First-principles data

bare amorphous Al2O3, surface Al atom (bonded to 5 O; 2.5 Å below the adsorbate-free surface's top heavy atom) beside reacted InMe3 (split into C2H6In (on O) and CH3 (on Al)), coverage 0.90 per nm² / r²SCAN+rVV10 (remark: one small patch, and a learned potential made the glass; other products may be lower) / smallest bonded Al–O distance: 1.77 Å / maximum Al–O bond length: 2.16 Å
ZrSSe/SnS2 van der Waals bilayer in AbC AbC stacking, upper ZrSSe layer with S facing SnS2, Se facing vacuum and Zr in between, site order bottom to top, uppercase = anion, coherently strained layers / rev-vdW-DF2 with spin-orbit coupling (remark: not checked against measurements) / calculated energy gap: 0.3 eV